Task: estimate the DFT (r2SCAN) result for Sc5Al2Sn (space group I4/mcm, No. 140).
Answer: density of states at the Fermi energy including spin-orbit interaction 0.62 per eV per atom

Task: estimate the DFT (r2SCAN) result for MgPtIn4 (space group Cmcm, No. 63).
Answer: density of states at the Fermi energy including spin-orbit interaction 0.27 per eV per atom

Q: What does DFT (r2SCAN) give for SrAuSn (space group Pnma, No. 62)?
A: The density of states at the Fermi energy including spin-orbit interaction is 0.28 per eV per atom.

Task: estimate the r²SCAN+rVV10 result for Sn3Se (space group Pmm2).
Answer: density of states at the Fermi energy including spin-orbit interaction 0.36 per eV per atom

Task: estimate the DFT (r2SCAN) result for Pd9Pt2Bi (space group P4/mmm, No. 123).
Answer: density of states at the Fermi energy including spin-orbit interaction 1.24 per eV per atom

Task: estimate the DFT (r2SCAN) result for Zr4InSbN2 (space group P-6m2, No. 187).
Answer: density of states at the Fermi energy including spin-orbit interaction 0.52 per eV per atom

Q: What does r²SCAN+rVV10 give for La4BiNSe2 (space group Cmcm, No. 63)?
A: The density of states at the Fermi energy including spin-orbit interaction is 0.56 per eV per atom.

Q: What does DFT (r2SCAN) give for Pd6PtCu5 (space group Cmmm, No. 65)?
A: The density of states at the Fermi energy including spin-orbit interaction is 0.73 per eV per atom.

Q: What does DFT (r2SCAN) give for Hf2FeIr2CuGa2 (space group P-4m2)?
A: The density of states at the Fermi energy including spin-orbit interaction is 0.49 per eV per atom.

Task: estimate the DFT (r2SCAN) result for VNi14Sn (space group P4/mmm).
Answer: density of states at the Fermi energy including spin-orbit interaction 1.16 per eV per atom

Q: What does DFT (r2SCAN) give for Ca3Au2Sn (space group P4/mmm)?
A: The density of states at the Fermi energy including spin-orbit interaction is 0.47 per eV per atom.

Task: estimate the DFT (r2SCAN) result for Y4Ir3 (space group R-3m).
Answer: density of states at the Fermi energy including spin-orbit interaction 0.45 per eV per atom and cohesive energy per atom with spin-orbit coupling (SOC) 5.90 eV/atom